Computed values

At the r2SCAN meta-GGA level, tantalum carbide (No. 225) shows a bulk modulus (uniform strain with no internal relaxation) of 339 GPa. At the r2SCAN meta-GGA level, IrSi (Pnma) shows a bulk modulus (uniform strain with no internal relaxation) of 263 GPa. According to r2SCAN meta-GGA, ruthenium(IV) oxide (No. 136) (remark: run without spin, though r2SCAN would give the crystal moments) has a bulk modulus (uniform strain with no internal relaxation) of 290 GPa. According to r2SCAN meta-GGA, a-NbN (non-spin-polarized) (remark: not checked against measurements; a learned potential made the glass; rough, from one cell) has a bulk modulus of 240 GPa. According to r2SCAN meta-GGA, OsAl (No. 221) has a bulk modulus (uniform strain with no internal relaxation) of 260 GPa. At the r2SCAN meta-GGA level, hafnium carbide (No. 225) shows a bulk modulus (uniform strain with no internal relaxation) of 252 GPa.